DFT results

r2SCAN run on Sc4OsCl4 in C2/c, at T = 600 K finished: median mean free path of heat carriers = 11 nm, median group velocity of heat-carrying phonons = 2.6 km s⁻¹, κ-weighted median phonon relaxation time = 3.7 ps
r2SCAN+rVV10 run on Sr8N4S in F-43m, at T = 300 K finished: median mean free path of heat carriers = 25 nm, median group velocity of heat-carrying phonons = 2.4 km s⁻¹, κ-weighted median phonon relaxation time = 11 ps